Calculated properties

- a single Mn adatom on monolayer MoTe2, unreacted with the surface: DFT (PBEsol) (remark: the same calculation in r2SCAN+rVV10 missed its lab check; an atom lies within the surface) binding energy relative to the free atom (positive = bound) 3.38 eV
- ZnO (space group P63mc), wurtzite structure, in biaxial tension in (0001), equal strains in the plane, free along its normal: DFT (r2SCAN) ε$_{zz}$ at ε$_{xx}$ = ε$_{yy}$ = 0.8% -0.8 %, ε$_{zz}$ at ε$_{xx}$ = ε$_{yy}$ = 2% -2.1 %, ε$_{zz}$ at ε$_{xx}$ = ε$_{yy}$ = 4% -4.5 %, ε$_{zz}$ at ε$_{xx}$ = ε$_{yy}$ = 5% -5.9 %, ε$_{zz}$ at ε$_{xx}$ = ε$_{yy}$ = 5.5% -6.8 %, ε$_{zz}$ at ε$_{xx}$ = ε$_{yy}$ = 6% -7.8 %
- C (space group Fd-3m), Mg on C's site next to O on C's site, charge +2, spin 1, about C3v symmetry, nucleus: Mg with 1 O at 1.77 Å and 11 C at 1.87 to 2.57 Å, part of the defect, 1.87 Å from the atom with the most spin: hybrid DFT (HSE06) C$_Q$(²⁵Mg) -5.90 MHz, electric field gradient asymmetry parameter 0.00, site spin magnetisation (Voronoi-cell integration) 0.126 electrons, s-projected spin magnetization within the atom's PAW sphere -0.012 electrons, l = 1 component of the spin population in the atom's PAW sphere 0.081 electrons, N$_d$↑ − N$_d$↓ in the atom's PAW sphere 0.039 electrons
- Se-doped SnO$_2$ (P42/mnm, 1.04% of O sites substituted, 5.7×10²⁰ cm⁻³), periodic array of neutral dopants, undoped r2SCAN lattice, site symmetry m, no SOC: LAK on r²SCAN geometries (remark: not checked against measurements; another form is close in energy, and other methods may prefer it) calculated second in-gap impurity band from the bottom, centroid E − E$_{VBM}$ 0.63 eV, calculated second-lowest in-gap impurity band bottom above the VBM 0.63 eV, calculated top of the second-lowest impurity-state band lying in the gap relative to the valence band maximum 0.65 eV, filling of the second-lowest impurity band in the gap 100 %, second-lowest in-gap impurity-band weight on Se 46 %, weight on atoms neighboring Se of the second-lowest impurity band in the band gap 5 %
- solid Li2(diglyme)(hfac)2(H2O), ordered model of a disordered molecular solid, P-1 symmetry, primitive-cell Z = 2: rev-vdW-DF2 (remark: this method missed its lab check on differences between like compounds; probably too high, as the crystal has no thermal expansion or disorder; a very soft mode may overstate the entropy and pressure) ΔS$_{sub}$(298 K, 1 bar) 307 J/(mol K)
- MgZn$_3$Se$_4$ (space group P-43m), point defect Ti$_\text{Zn}$, atomically ordered alloy: hybrid DFT (HSE06) (remark: this method missed its lab check) most positive thermodynamically stable charge state 2 e, lowest charge state that is stable 0.00 e
- Si$_{0.5}$Ge$_{0.5}$(100)-(2×1):H (one H bonded to each dimer atom), band of the C-C stretch of CH3 bonded to C (mixed with the rock of CH3 bonded to C; the higher in wavenumber of 2 such; 3 modes per cell) at the reacting site after the step Si-H* + Hf(NEtMe)4 → Si-Hf(NEtMe)3* + HNEtMe, slab model with a cell area of 1.2 nm²: DFT (PBEsol) (remark: one random arrangement of the alloy; the product may have lower forms) average length of the bonds undergoing the stretching vibration 1.523 Å
- parallel CdI$_2$-type ZnBr$_2$-on-ZrSe$_2$ bilayer in AbC BcA registry, stacking written from the bottom layer up, anion sites capitalized, lattice mismatch fully accommodated by strain: optB86b-vdW (remark: not checked against measurements; sensitive to the choice of valence shells) total energy relative to the AbC AbC-stacked bilayer 13.10 meV per unit cell, interlayer separation measured between the facing planes of atoms 3.214 Å
- gaseous Si(OEt), name: ethoxosilicon: binary-encounter-Bethe (BEB) theory on Hartree-Fock orbitals with an ωB97M-V threshold (remark: this method missed its lab check) maximum total electron ionization cross section σ$_{max}$ 10.4 Å²
- gas-phase ion-pair formation e⁻ + YH(tBu)2 → YH(tBu)⁺ + tBu⁻ + e⁻: r²SCAN-D4//ωB97X-D3(BJ) (remark: not checked against measurements) thermochemical onset at 0 K 7.88 eV
- m-phase ZrO$_2$ (P21/c) containing germanium at 3.12% and tin at 3.12% of all cations, σ = 0, single SQS configuration, Zr$_{30}$GeSnO$_{64}$: r²SCAN+rVV10 (remark: not checked against measurements) smallest of the three pseudocubic lattice parameters 5.128 Å, second-longest pseudocubic lattice parameter 5.186 Å, length of the longest pseudocubic cell edge 5.332 Å
- HfZrO$_4$ (HZO) (space group Pc), W$_\text{Hf}$-V$_\text{Hf}$ complex, polar orthorhombic phase, Hf and Zr in alternate (001) planes, charge -3, spin 1/2, about C1 symmetry, nucleus: Zr with 7 O at 1.94 to 2.46 Å, 3.87 Å from the atom with the most spin: DD-PBE0 on HSE06 geometries (remark: hardly checked against measurements for such a metal; the isotropic part is numerically unsure by about 3 MHz; the isotropic part lacks core polarization) isotropic hyperfine parameter a for zirconium-91 -5.90 MHz
- amorphous InGaZnO_x (In/Ga/Zn molar ratio 3/2/1), O atom (bonded to 2 Ga and 1 Zn; 3.82 Å from the defect) at an O vacancy (charge 0; the missing O was bonded to 3 In and 1 Zn; nearest metals In at 1.9 Å, Zn at 1.9 Å, In at 2.1 Å, In at 3.2 Å and Zn at 3.5 Å): LAK on r²SCAN geometries (remark: such values missed their lab check; a learned potential made the glass; it may ionize in a larger cell) ¹⁷O C_Q 4.68 MHz
- anatase titanium dioxide, F$_\text{O}$-Y$_\text{Ti}$ complex, most stable configuration of each charge state: hybrid DFT (HSE06) (remark: not checked against measurements) relaxation volume in charge state 0 16.0 Å3, dE_f/dε for biaxial strain in the (001) plane, tension positive, q = 0 -212 meV/%, rate of change of the formation energy with uniaxial-stress tensile strain along [100], q = 0, lowest value over orientations -125 meV/%, strain derivative of the defect formation energy for uniaxial stress along [100] (tensile strain positive), charge state 0, maximum over defect orientations -43 meV/%
- hydroxylated α-Al$_2$O$_3$(0001) surface bearing 15.3 bridging OH per nm², reaction O-H* + Al(OMe)3 → O-Al(OMe)2* + MeOH (first ligand exchange), computational cell spanning 1.37 nm^2: r²SCAN+rVV10 (remark: charges from the smooth valence density) effective Bader charge at the TS geometry of the Al atom taking part in the reaction 2.48 e
- A-lanthanum oxide, F$_\text{O}$-V$_\text{La}$ complex, charge -3, spin 1/2, on the O site with 4 La at a mean 2.39 Å, about Cs symmetry, nucleus: F with 3 La at 2.48 to 2.49 Å, part of the defect, 2.48 Å from the atom with the most spin: hybrid DFT (HSE06) (remark: in a test radical the isotropic part was over 25% off the all-electron value) principal value of A(¹⁹F) with the smallest magnitude -4.43 MHz, ¹⁹F principal hyperfine coupling constant (intermediate in magnitude) -4.79 MHz, largest-magnitude ¹⁹F HFC tensor principal component 76.1 MHz, A$_{FC}$^core(¹⁹F) -17.2 MHz
- aqueous wet-etch step in which two HF together break the Si-O bond of the SiO$_2$ model Si(OH)F$_2$-OSi(OH)$_3$, explicit solvation by 3 extra waters, 1 molar etchant in preassociated form, associative channel: LC-ωPBE-D3(BJ)/SMD//B3LYP-D4 (remark: this method missed its lab check; in ωB97M-V/SMD it lies below a neighboring minimum, so is no barrier from that side) ΔG$_{TS4}$ relative to the sum of the isolated reactants (H transfer, T = 25 °C) -2.5 kJ/mol
- BN (boron nitride) (space group P6$_3$mc), wurtzite phase, under pure shear stress on the (0001) plane in the [1-100] direction: DFT (r2SCAN) B-N bond length (most elongated bond of this type) under a shear strain of 0% 1.561 Å, B-N bond length (most elongated bond of this type) under a shear strain of 1.4% 1.567 Å, B-N bond length (most elongated bond of this type) under a shear strain of 3.5% 1.576 Å, B-N bond length (most elongated bond of this type) under a shear strain of 7% 1.593 Å, B-N bond length (most elongated bond of this type) under a shear strain of 10.5% 1.612 Å, B-N bond length (most elongated bond of this type) under a shear strain of 14% 1.633 Å
- CuI···SiH$_2$Cl$_2$ precursor complex on the gas-phase silylation pathway to Cu(SiHCl$_2$) + HI, in the singlet electronic state: ωB97M-V//ωB97X-D3(BJ) (remark: not checked against measurements) enthalpy relative to the separated reactants at 298 K -71.8 kJ/mol
- clean (110) surface of molybdenum, band of the Mo-O stretch of O bonded to C and three Mo (the higher in wavenumber of 2 such; one mode per cell) at the reacting site before the step OMe* → H2C=O* + H* (earlier: OMe is adsorbed alone), slab model with a cell area of 1.1 nm²: DFT (PBEsol) average length of the bonds undergoing the stretching vibration 2.118 Å
- reaction Rh(acac)(cod)* → Rh(cyclo[CCH2CH2CHCHCH2CH2CH])(acac)* + H* on Rh(211) precovered with 7.9 NH per nm², 1.78 nm² cell, acac: acetylacetonate, cod: 1,5-cyclooctadiene: rev-vdW-DF2 (remark: this method missed its lab check on clean surfaces' barriers; the surface itself rearranges; the layer rearranges into a higher form than its reference, and a lower one may exist) barrier height from the adsorbed reactant to the transition state 1.30 eV
- surface reaction SiClF* → SiCl* + F* over ZrSi$_2$(021), Si-terminated, axes c < a < b: optB88-vdW//rev-vdW-DF2 (remark: not checked against measurements) reaction energy with each species adsorbed separately -0.26 eV
- HfO$_2$/SiO$_2$ on strained Si$_{0.75}$Ge$_{0.25}$(001) with the in-plane lattice constant of Si, Si atom (bonded to 1 H at 1.49 Å, 2 Si at 2.35 Å and 1 Ge at 2.40 Å; bonded to the added H; 1.5 Å into the Si0.75Ge0.25 from the Si0.75Ge0.25/SiO2 interface at the channel's upper face) at a Si vacancy with added H (charge -1; 2.6 Å into the Si0.75Ge0.25 from the Si0.75Ge0.25/SiO2 interface at the channel's upper face) in a stack: PBEsol ΔSCF on HSE06 geometries (remark: atoms' shifts narrowly missed their lab check; one small model of the interface; the alloy is an ordered stand-in; the frozen core made Si's shifts 12% too large in test molecules) Si 2p core-level shift relative to the same atom in the defect-free structure -0.29 eV, initial-state contribution to the Si 2p core-level shift relative to the same atom without the defect -0.45 eV, Si 2p chemical shift due to final-state effects, relative to the same atom in the defect-free system 0.16 eV
- amorphous In$_2$O$_3$, O atom (bonded to 3 In; 3.54 Å from the defect) at an O vacancy (charge 0; the missing O was bonded to 4 In; nearest metals In at 1.8 Å, In at 1.9 Å, In at 2.2 Å, In at 2.9 Å and In at 3.5 Å): DFT (r2SCAN) (remark: such values missed their lab check; a learned potential made the glass; it may ionize in a larger cell) ¹⁷O C_Q 5.10 MHz, quadrupolar asymmetry parameter η$_Q$ 0.33
- the reaction CCHCHCCHC* → CHCHCCHC* + C* on Mo/Si-terminated tetragonal MoSi2(110): harmonic transition-state theory on rev-vdW-DF2 (remark: this method missed its lab check on barriers; the barrier may be too low, as DFT didn't follow the whole path) log10 k$_{fwd}$ (s⁻¹) at 200 °C -2.8, log10 k$_{fwd}$ (s⁻¹) at 300 °C 0.0, log10 k$_{fwd}$ (s⁻¹) at 400 °C 1.9, log10 k$_b$ (s⁻¹ per site, unit coverages) at 300 °C 3.4
- gaseous MoCp(OMe)2, name: (cyclopentadienyl)dimethoxomolybdenum: binary-encounter-Bethe (BEB) theory on G0W0 levels//ωB97X-D3(BJ) (remark: not checked against measurements) 8 eV total electron ionisation (EI) cross-section 0.760 Å², 10 eV total electron ionisation (EI) cross-section 1.70 Å², 12 eV total electron ionisation (EI) cross-section 3.41 Å², 15 eV total electron ionisation (EI) cross-section 6.34 Å², 20 eV total electron ionisation (EI) cross-section 12.3 Å², 30 eV total electron ionisation (EI) cross-section 20.7 Å²
- amorphous InGaZnO_x (In/Ga/Zn molar ratio 1/4/1), O atom (bonded to 1 In, 2 Ga and 1 Zn; 2.63 Å from the defect) at interstitial H (charge -1; as H on metal; nearest metals In at 1.7 Å, Ga at 2.6 Å, In at 2.7 Å, Ga at 2.8 Å and Zn at 2.8 Å): LAK on r²SCAN geometries (remark: such values missed their lab check; a learned potential made the glass; usually not the lowest form at this charge; the sign means little, as η is near 1) ¹⁷O C_Q -2.83 MHz
- pristine MgO(100) surface, reaction Mg* + 2 Hdmae(g) → Mg vacancy holding 2 H + Mg(dmae)2(g) (dmae = 2-dimethylaminoethoxide) at a top Mg atom (originally bonded to 5 O), in-plane supercell area: 1.41 nm2: HSE06-D3(BJ)//r²SCAN+rVV10 (remark: r2SCAN+rVV10 missed its lab check on which materials etch) ΔE$_{overall}$ per atom removed 1.63 eV
- the reaction CH3CH2OH* → CH2CH2OH* + H* on Ir(111) precovered with 7.8 CO per nm², 1.03 nm² cell: harmonic transition-state theory on rev-vdW-DF2 (remark: this method missed its lab check on clean surfaces' barriers; the layer rearranges into a higher form than its reference, and a lower one may exist; the barrier may be too high, as the path starts above the reactants' lowest state) log10 k$_{fwd}$ (s⁻¹) at 200 °C 0.4, log10 k$_{fwd}$ (s⁻¹) at 300 °C 2.4, log10 k$_{fwd}$ (s⁻¹) at 400 °C 3.8, log10 k$_b$ (s⁻¹ per site, unit coverages) at 300 °C 6.4
- O vacancy with 2 added F atoms near the monoclinic HfO$_2$(001)/amorphous SiO$_2$ interface, located in the monoclinic-phase HfO$_2$, 0.5 Å off interface #2: DFT (r2SCAN) (remark: one site in one model; includes a wider rearrangement of the stack; not checked against measurements) binding energy (positive if bound) relative to 2 separate atoms of interstitial F 4.7 Å into the amorphous SiO2 (Fermi level at the VBM of monoclinic HfO2) 6.99 eV, binding energy (positive if bound) relative to 2 separate atoms of interstitial F 4.7 Å into the amorphous SiO2 (Fermi level at mid-gap of monoclinic HfO2) 6.99 eV, binding energy (positive if bound) relative to 2 separate atoms of interstitial F 4.7 Å into the amorphous SiO2 (Fermi level at the CBM of monoclinic HfO2) 2.70 eV
- Ru$_2$Al$_3$ (space group I4/mmm), C$_\text{i}$-V$_\text{Ru}$ complex: DFT (r2SCAN) (remark: only metastable, as the same atoms are lower as a pair) relaxation volume V$_{rel}$ calculated with a supercell of 245 lattice sites 6.4 Å3, d$_{min}$(defect–Al) 1.88 Å, distance from the C defect atom to the center of the vacant site 2.88 Å, Bader charge on the C point-defect atom -2.64 e
- transition state for B diffusion into Cu(110), 1.8 × 10¹⁴ B atoms/cm², between the preferred adsorption site and the preferred site up to 2.15 Å below the surface: rev-vdW-DF2 (remark: the saddle leads to a state with a displaced host atom) Δr$_{max}$ (host atoms) 1.01 Å, host-lattice strain energy 0.75 eV